DFT results

| crystal | symmetry | functional | volume-normalized absorption cross section of a small nanosphere in water (400–700 nm) [μm²/μm³] | volume-normalized absorption cross section of a small nanosphere in water (700–1350 nm) [μm²/μm³] |
|---|---|---|---|---|
| monoclinic HfTaNiP | #11 | r2SCAN | 12 | 5.9 |
| orthorhombic Ru5AuAl6 | #71 | r2SCAN | 16 | 11 |